Calculated properties

O_i point defect near the interface of a-Al2O3 on a-InGaZnO4, host a-InGaZnO4, depth from interface 1: 0.5 Å, bonded neighbors: 1 O at q = +2, 2 Ga and 1 Zn at q = -2 by HSE (remark: one site in one model; this method missed its lab check; includes rebonding) -> vertical CTL (0 → +1) referenced to the VBM of a-InGaZnO4 0.04 eV, E(q = +1, geometry of q = 0) − E(q = +1, relaxed geometry) 1.26 eV, offset ΔQ of the potential energy minima in the configuration coordinate diagram, +1/0 14.0 amu^½ Å
amorphous multicomponent oxide with In, Ga and Zn cations in a mole ratio of 3:1:1, O atom (bonded to 2 In and 2 Zn; 3.05 Å from the defect) at interstitial H (charge -1; as H on metal; nearest metals Zn at 1.7 Å, In at 1.9 Å, Zn at 2.3 Å, In at 2.7 Å and In at 3.3 Å) by r²SCAN (remark: such values missed their lab check; a learned potential made the glass; usually not the lowest form at this charge; includes a lasting rearrangement of the glass) -> nuclear quadrupole coupling constant C_Q of ¹⁷O 3.23 MHz, quadrupole asymmetry parameter η 0.06